Computed values

orthorhombic Zr2PdSi2 (space group No. 71), uniaxial strain ε = +3% along [010]; optB88-vdW; electronic density of states near the Fermi level (within about 0.2 eV) 0.673 states/eV per atom